Formula  Space group  System  Theory  Remark  Result
AgCu2SbSe4  I-42m  on the lattice of AgCu2PSe4  HSE06  -  calculated energy band gap 0.4 eV
IrNiW2  #25  -  HSE06  -  calculated energy band gap 0.0 eV
C5NbSi4  #119  -  PBEsol  -  N(E) within ~0.2 eV of EF 0.273 states/eV per atom; G_VRH 108.3 GPa; Hill Young's modulus EH 277.7 GPa; C11 434.9 GPa; C12 46.68 GPa; C13 147.3 GPa
Al2As2GaP  #119  +1% [001] uniaxial strain  PBEsol  without LO-TO splitting  maximum zone-center phonon frequency (no LO-TO splitting) 413 1/cm